DFT results

PBE0-D3(BJ) on r2SCAN+rVV10 geometries run on hydrogenated amorphous silicon-carbon alloy (a-SiC:H) with 42 at.% H (model composition Si₄₀C₄₄H₆₀), reaction Si-CH3 + H2S → Si-SH + CH4 of one molecule with one Si-CH3 bond, lowest found in a search over such bonds (remark: the same calculation in r2SCAN+rVV10 missed its lab check on reaction energies; the glass is a bond-switching model) finished: energy change on reaction (starting from the free gas and the empty glass, by-product lost to the gas phase, negative if energetically favoured) = -1.01 eV
PBE0-D3(BJ) on r2SCAN+rVV10 geometries run on amorphous SiOCN with 11% H (modelled as Si40O40N18C10H14), reaction Si-O + HCl → Si-Cl + H-O of one molecule with one Si-O bond, at one 1.62 Å bond picked as typical, with the attacked Si bonded to 3 O and 1 N, and the leaving O to 2 Si at an angle of 120° to the bond (remark: the same calculation in r2SCAN+rVV10 missed its lab check on reaction energies; the glass is a bond-switching model; the attacked bond doesn't fully break) finished: ΔEr with respect to the isolated gas molecule and the empty glass host (exothermic if < 0) = 1.37 eV
r2SCAN+rVV10//rev-vdW-DF2 run on the reaction RhCp(CO)2* → Rh(CO)2* + (Cp)* on Rh(100) (remark: this method puts whole depositions too far uphill; an adsorbate's ring lies on the surface, and has nearly left its metal) finished: reaction energy for separately adsorbed reactants and products = -0.84 eV
r2SCAN+rVV10 run on Si₂N₂O with an amorphous structure, reaction Si-O + CH3OH → Si-OCH3 + H-O of one molecule with one Si-O bond, at one 1.63 Å bond picked for a low transition state, with the attacked Si bonded to 3 O and 1 N, and the leaving O to 2 Si at an angle of 122° to the bond (remark: this method missed its lab check on reaction energies; a learned potential made the glass; the attacked bond doesn't fully break) finished: ΔEr with respect to the isolated gas molecule and the empty glass host (exothermic if < 0) = -0.56 eV
rev-vdW-DF2 run on step CH₃OH* + Cl* → CH₃O* + HCl* on Mo(110) with a preadsorbed Cl coverage of 8.9 nm⁻², 1.12 nm² cell (remark: not checked against measurements; the layer rearranges into a higher form than its reference, and a lower one may exist) finished: reaction energy for separately adsorbed reactants and products = -0.12 eV
RPBE//rev-vdW-DF2 run on the reaction Al(C2H5)3* + CuI* → Al(C2H5)3I* + Cu* on Al/Cu-terminated η2-CuAl(001) (axes b < c < a) (remark: this method puts whole depositions too far uphill) finished: reaction energy for separately adsorbed reactants and products = 0.49 eV
rev-vdW-DF2 run on SiI₃N(C(CH₃)(NCH₃))(CH₃)* → Me-amd* + SiI₃* on the Co/Si-terminated CoSi₂(110) surface, Me-amd: N,N'-dimethylacetamidinate (remark: not checked against measurements; a lower, chelated state may have been missed) finished: reaction energy for separately adsorbed reactants and products = -2.09 eV
rev-vdW-DF2 run on BF₂(ads) → BF(ads) + F(ads) on the Ir(100) surface (remark: not checked against measurements) finished: reaction energy for separately adsorbed reactants and products = 0.21 eV
RPBE//rev-vdW-DF2 run on bond-breaking step that turns adsorbed CNH into adsorbed CN plus hydrogen adatom on Si/Ti-terminated Ti₅Si₃(0001) (remark: not checked against measurements; the program warned about an electronic state; an adsorbed atom has sunk below the surface) finished: reaction energy for separately adsorbed reactants and products = -1.24 eV
r2SCAN+rVV10//rev-vdW-DF2 run on dissociation of adsorbed Si₃H₈ into adsorbed SiH₃SiHSiH₃ and H on the Br-covered, Si-terminated NbSi₂(10-12) surface (6.5 Br nm⁻²), 1.53 nm² cell (remark: not checked against measurements; the surface itself rearranges; an adsorbed state may be short-lived; the layer rearranges into a higher form than its reference, and a lower one may exist) finished: reaction energy for separately adsorbed reactants and products = 0.09 eV
r2SCAN+rVV10//rev-vdW-DF2 run on reaction Al(iPr-amd)(C2H5)2* → Al(iPr-amd)(C2H5)* + C2H5* on Al-terminated NiAl(100), iPr-amd: N,N'-diisopropylacetamidinate (remark: this method puts whole depositions too far uphill; a bond is so stretched that an adsorbate may be little more than its pieces) finished: reaction energy for separately adsorbed reactants and products = -1.00 eV
rev-vdW-DF2 run on the reaction SiFN(CH3)2* → SiN(CH3)2* + F* on Si/Ti-terminated C54-TiSi2(131) (axes a < b < c) (remark: not checked against measurements) finished: reaction energy for separately adsorbed reactants and products = -0.60 eV
RPBE//r2SCAN+rVV10 run on Si(100)-(2×1), with one Cl on each dimer atom, etch step ClF(g) → Cl (on the site's neighbour Si and a further Si) + F (on the site's own Si), with the surface's Si-Si parted, and Si-Cl formed (the first reaction of ClF near the Si-Si dimer bond of (*Si)2(*SiCl)SiCl), 1.18 nm² cell (remark: not checked against measurements; a ligand bridges two atoms, which the equation doesn't show) finished: ΔE_rxn from isolated reactants to product = -1.44 eV
r2SCAN+rVV10 run on B- and P-doped silica glass with B:P:Si = 3:2:14 (simulated as Si₂₈B₆P₄O₇₅), reaction P-O + H2S → P-SH + H-O of one molecule with one P-O bond, lowest found in a search over such bonds (remark: this method missed its lab check on reaction energies; the glass is a bond-switching model) finished: ΔEr with respect to the isolated gas molecule and the empty glass host (exothermic if < 0) = -0.10 eV
rev-vdW-DF2//r2SCAN+rVV10 run on slab of AlN(10-10) with one NH₂ adsorbed at each top-layer Al site and one H at each top-layer N site, etch step *Al + *NH + HF(g) + HF(g) → *Al-F + *NH-H + HF(g) (HF splitting its H-F bond over Al and NH, with a second HF as the proton's relay), 0.93 nm² cell (remark: not checked against measurements; other bonds change too) finished: E(separated products) − E(separated reactants) = -0.64 eV, E(adsorbed products) − E(separated reactants) = -1.54 eV, desorption energy E_des of the volatile product = 0.90 eV
rev-vdW-DF2 run on the reaction CoO(EtCp)* → CoO* + (EtCp)* on Co(0001) (remark: this method puts whole depositions too far uphill) finished: reaction energy for separately adsorbed reactants and products = 0.55 eV